Ca substituting for Al at the (01-12) twin boundary in corundum Al2O3, charge -1, one solute atom per 0.98 nm² / GGA-PBEsol (remark: not checked against measurements; no finite-size charge correction) / lowest segregation energy, referenced to a substitutional site in bulk Al2O3 (negative values favour segregation): -1.04 eV